We ran PW91 on RbLiGe₂Cl₆ in P4/mmm (at 3 GPa) and found that its mean electron effective mass is 0.08 m_e.